First-principles data

Crystal, Case, Method, Remark, S–T gap E_triplet − E_singlet (without ZPVE) [eV]
gaseous CoCp(CO)(SMe2), name: carbonyl(cyclopentadienyl)(dimethyl sulfide)cobalt, B2GP-PLYP-D3(BJ)//ωB97X-D3(BJ), a ground state's spin is unsure, 1.67